r2SCAN with HSE06 band edges gives a vacancy on the B sublattice (VB) in monoclinic KB21H18 (C2) (Wyckoff position 4c at (0.24, 0.19, 0.37), chemical potentials set by the host's decomposition phases) an E_f(q = +1, EF = E_VBM) of 0.63 eV, an E_f(q = 0, EF = E_VBM) of 1.64 eV and an E_f(q = -1, EF = E_VBM) of 4.45 eV. r²SCAN gives a random alloy of Cu2ZrIn0.75Al0.25 (Fm-3m) a heat of formation of -0.31 eV/atom.